{"compound": "4H-SiC", "system": "B_Si–V_C pair, 4H polytype, charge 0, spin 1/2, on the hexagonal site of C and the quasi-cubic site of Si, about Cs symmetry, nucleus: Si with 4 C at 1.88 Å, 3.04 Å from the atom with the most spin, mean of 2 alike", "method": "HSE06 hybrid DFT", "Voronoi atomic spin population ρ [electrons]": 0.018, "l = 0 projected spin population in the atom's PAW sphere [electrons]": 0.003, "p contribution to the site's PAW-sphere spin magnetisation [electrons]": 0.005, "d-orbital spin population in the atom's PAW sphere [electrons]": 0.004}
{"compound": "diamond cubic Si", "space_group": "Fd-3m", "system": "Fe on Si's site, charge 0, spin 2, about Cs symmetry, nucleus: Si with 4 Si at 2.34 to 2.36 Å, 3.87 Å from the atom with the most spin, mean of 2 alike", "method": "r2SCAN on HSE06 geometries", "Voronoi atomic spin population ρ [electrons]": 0.026}